Formula & Space group & System & Functional & Result \\
\hline
hexagonal-diamond germanium & - & (101̄0) plane strained biaxially by +1.2% & DFT (PBE) & strain energy 3.124 meV/atom; half-trace of the in-plane stress tensor (compression negative) 1.682 GPa \\
orthorhombic NaTlZn₂F₆ & Pmm2, #25 & under an applied pressure of 2.5 GPa & WC & electron effective mass 0.60 m₀ \\
Sn9Ge3O16 & C222 & - & DFT (r2SCAN) & hole conductivity effective mass (directional harmonic mean) 1.295 m₀ \\
tetragonal Ca₂FeMoBi₄ & P4̄m2, #115 & - & DFT (PBE) & DOS near EF (about ±0.2 eV) 0.630 states/eV per atom; spin polarisation of the electronic states near the Fermi level -17.37 %; largest on-site spin moment 2.489 Bohr magnetons \\